Computed values

According to HSE06, $\mathrm{Ru_{Al}}$ in wurtzite AlN (P6$_3$mc, no. 186) (charge +2, spin 1/2, about Cs symmetry, nucleus: N with 1 Ru at 1.86 Å and 3 Al at 1.96 to 2.01 Å, 1.86 Å from the atom with the most spin) has a ¹⁴N principal hyperfine coupling constant (smallest in magnitude) of -4.35 MHz, an intermediate-magnitude principal value of the ¹⁴N hyperfine tensor of -5.78 MHz, a largest-magnitude principal component of the nitrogen-14 hyperfine interaction of 12.3 MHz and a core spin-polarisation contribution to the ¹⁴N Fermi contact term of -4.62 MHz.

According to HSE06, $\mathrm{N_{Ga}}$ in wurtzite GaN (charge -2, spin 1, about C1 symmetry, nucleus: N with 1 N at 1.27 Å and 2 Ga at 1.91 to 1.92 Å, 1.27 Å from the atom with the most spin) (remark: the state is in doubt; the ground state is unsure) has a ¹⁴N principal hyperfine coupling constant (smallest in magnitude) of 5.77 MHz, an intermediate-magnitude principal value of the ¹⁴N hyperfine tensor of -6.08 MHz, a largest-magnitude principal component of the nitrogen-14 hyperfine interaction of 27.1 MHz and a core spin-polarisation contribution to the ¹⁴N Fermi contact term of -14.6 MHz.